Simulation summary

* tetragonal CoMn2V3 [P4/mmm, no. 123], neutral vacancy on the Mn sublattice (v_Mn), vs. pure elements, 24 atoms/cell: DFT-PBEsol formation energy 2.46 eV
* tetragonal Al5RuTaTi [P4/mmm, no. 123], neutral H at an interstitial site (H_i), vs. pure elements, 32 atoms/cell: DFT (LDA) (remark: doubtful: it includes the strain energy of another functional's geometry) formation energy -0.23 eV